Computed values

With DFT-r2SCAN, we obtain for GaO4Tc [I4_1md] (remark: the magnetic order is undecided) a site magnetic moment (max.) of 1.15 μB, a μ_0M_s of 0.37 T, a magnitude of the spin polarisation P at the Fermi energy of 100 % and an energy of the lowest non-ferromagnetic order relative to the ferromagnetic state of 2 meV per magnetic atom.
With DFT-HSE06, we obtain for BF8Sb [Cmcm] a calculated band gap of 7.03 eV.